monoclinic C1 Mn1 O3 in P2/c by MS-B86bl (remark: not the ground state) -> calculated band gap 2.80 eV
cubic Ga1 Mn4 Ta1 in F-43m by DFT-HSE06 -> density of states within about 0.4 eV of the Fermi level 0.673 states/eV per atom, spin polarisation near the Fermi level -24.13 %, largest spin moment on one atom 2.824 μB
tetragonal Fe2 Hf3 Ni1 in P4/mmm, neutral V<sub>Hf</sub> defect (next to 8 Fe), supercell size: 24 atoms, reference: pure elements by DFT (LDA) (remark: doubtful: it includes the strain energy of another functional's geometry) -> defect formation energy 4.14 eV
(110) zinc-blende AlAs surface, d<sub>slab</sub> = 10.0 Å by PBEsol+SOC -> calculated band gap 0.75 eV; vs experimental value: bulk AlAs (F-43m): band gap = 2.16 eV (approximate)
tetragonal Cs1 F6 Ni2 in I4<sub>1</sub>/amd, neutral V<sub>F</sub> defect, 36 atoms per supercell by DFT-HSE06 (remark: doubtful: the run may have ended in a false, metastable or unconverged electronic or spin state) -> density of states within about 0.4 eV of the Fermi level 0.099 states/eV per atom, largest spin moment on one atom 1.611 μB
hexagonal Sb1 Sc2 Se1 in P-6m2, Bi<sub>Sb</sub> defect, site fraction 1/12 by TASK -> density of states within about 0.4 eV of the Fermi level 0.418 states/eV per atom
TiNbMo4 in Cmmm, (100) surface, 8.9 Å film by SG4 -> work function 4.38 eV
(100) tetragonal In1 Lu2 Ni2 surface in P4/mbm, d<sub>slab</sub> = 7.2 Å by DFT-r2SCAN -> work function 3.30 eV
hexagonal Co1 P2 W1 in P6<sub>3</sub>/mmc by N12 (remark: doubtful) -> density of states within about 0.2 eV of the Fermi level 0.426 states/eV per atom
monoclinic Cd1 Hg1 S3 Zn1 in P2<sub>1</sub> by Stillinger-Weber (force field) (remark: without LO-TO splitting) -> top optical phonon 441 cm-1
(010) monoclinic Ni3 Pd1 surface in C2/m, d<sub>slab</sub> = 6.4 Å by DFT-r2SCAN -> net moment 0.74 μB/atom
BaLaAu4 in I-4m2 by BEEF-vdW -> density of states within about 0.4 eV of the Fermi level 0.572 states/eV per atom
orthorhombic HgO, Au<sub>Hg</sub> defect, site fraction 1/16 by r²SCAN+D3(BJ) -> net spin moment of the cell 1 μB, largest spin moment on one atom 0.369 μB
In5GaTeSe5 in Cm by rVV10 -> volume 31.0 Å³/atom
tetragonal Br4 Cl2 Cs2 Po1 in I4/mmm by MN12-SX -> calculated widest gap near the Fermi level 3.629 eV, calculated gap between filled and empty levels 3.629 eV
F6 Ni1 Sn2, Pt<sub>Ni</sub> defect in a sheet, site fraction 1/4 by HSE12 (remark: doubtful) -> electron affinity 3.70 eV